Calculations on a vacancy on the S sublattice (V_S) in 4H-zinc sulphide (Wyckoff position 2b at (1/3, 2/3, 0.44), growth conditions that minimize the defect formation energy) with r2SCAN with HSE06 band edges yield a defect formation energy E^f for a mid-gap Fermi level of 2.07 eV.
Calculations on the (01-12) surface of MoAl5 (R-3c) (ending in half a plane of Al over Al and Al) with r²SCAN yield a mean of the two principal surface stresses (tension positive) of 1.1 N/m.
Calculations on N on O's site next to Si on Hf's site in monoclinic HfO2 (P21/c) with PBE0 yield a metastable (+/2+) charge transition level above the VBM of 2.57 eV.
With r2SCAN+rVV10, we obtain for the SnSb₂Te₄(0001) surface (#166) (outermost layer Te, subsurface Sb, from the bulk band edges) a conduction band minimum below the vacuum level of 4.3 eV.
Calculations on O vacancy in CdZn4O5 (I-4m2) (site 4f at 0 0.5 0.06, in the growth that favours it most) with r2SCAN with HSE06 band edges (remark: further charges may be stable) yield a defect formation energy E^f for a mid-gap Fermi level of 0.26 eV.
Calculations on P vacancy in In3GaP4 (P-43m) with r2SCAN with HSE06 band edges (remark: further charges may be stable) yield an emission FWHM at 300 K for hole capture in charge state -1 of 0.39 eV.
With r2SCAN+rVV10, we obtain for the SrCd₂Sb₂(101̄1) surface (#164) (outermost layer Cd, subsurface Sb) an outward relaxation of surface Cd atoms relative to the slab center of -0.65 Å.
With r²SCAN, we obtain for the Nb₂Cr₄Si₅(010) surface (#72) (outermost layer Si, subsurface CrSi) an E_vac − EF of 4.8 eV.
Calculations on a neutral Y vacancy in YRhB4 (Pbam) (Y-rich) with r²SCAN yield an energy of formation of 4.8 eV.
With r²SCAN, we obtain for the Mg₂Rh₅GeB₂(100) surface (#127) (outermost layer Rh, subsurface Mg) an E_vac − EF of 4.0 eV.
Calculations on a B atom occupying a Si lattice site (B_Si) in 27R-silicon carbide (3a position with (x, y, z) = (0, 0, 0.44)) with r2SCAN with HSE06 band edges (remark: further charges may be stable) yield a (-/0) charge transition level above the VBM of 0.55 eV and a (-/0) charge transition level below the CBM of 2.37 eV. In experiments on SiC (4H, P63mc), the defect level above the valence band is 647 meV (for B, acceptor, hexagonal site, photoluminescence). In experiments on SiC (6H, P63mc), the defect level above the valence band is 700 meV, or 0.7 eV (for B, acceptor).
With r²SCAN, we obtain for the Sr₃MoO₆(112̄0) surface (#148) (outermost layer O (out of SrO₂), subsurface 2 Sr, from the bulk band edges) an ionization potential (IP) of 4.4 eV.
With r²SCAN, we obtain for La₂Si₃O₉ (#176) a shortest Si–O bond length of 1.61 Å and a shortest La–O bond length of 2.39 Å.
Calculations on an Al atom occupying a Hf lattice site neighboring a Si atom occupying a Hf lattice site (Al_Hf–Si_Hf) in HZO (#7) (ordered alloy structure) with PBE0 yield a (-/0) charge transition level above the VBM of 1.37 eV.
Calculations on the brannerite-type copper metavanadate(110) surface (#12) (outermost layer O, subsurface O and V, from the bulk band edges) with r²SCAN yield an ionization potential (IP) of 7.3 eV.
Calculations on Al on the Ca site (Al_Ca) in CaAlTaO₅ (#15) (in the growth limit that most favours this defect) with r2SCAN with HSE06 band edges yield a defect formation energy E^f for a mid-gap Fermi level of 0.78 eV.